{"compound": "NF₂/α-cristobalite SiO₂(101), single-silanol density 4.9 nm⁻²", "system": "coverage 0.61 per nm², intact", "method": "ωB97M-V//r2SCAN+rVV10", "remark": "the same calculation in r2SCAN+rVV10 missed its lab check; at best metastable, as a reacted form is lower in r2SCAN+rVV10", "E_slab+ads − E_slab − E_ads,free [eV]": -0.17}
{"compound": "SiH₄/a-Al₂O₃ with 7.2 surface OH groups per nm²", "system": "coverage 0.90 per nm², intact", "method": "r2SCAN+rVV10", "remark": "not checked against measurements; one small patch, and a learned potential made the glass; the surface is metastable, as it has a lower form; a bond of the surface opens", "E_slab+ads − E_slab − E_ads,free [eV]": -0.46}
{"compound": "tricarbonyl(1,3-cyclohexadiene)ruthenium adsorbed on amorphous HfO2 with 6.7 OH per nm²", "system": "coverage 0.84 per nm², intact", "method": "RPBE-D3//r2SCAN+rVV10", "remark": "not checked against measurements; one small patch, and a learned potential made the glass", "E_slab+ads − E_slab − E_ads,free [eV]": -1.06}
{"compound": "SiH3(NMe2) adsorbed on Si(100)-(2×1), with one Cl on each dimer atom", "system": "coverage 0.85 per nm², intact", "method": "HSE06-D3//r2SCAN+rVV10", "remark": "not checked against measurements", "E_slab+ads − E_slab − E_ads,free [eV]": -0.35}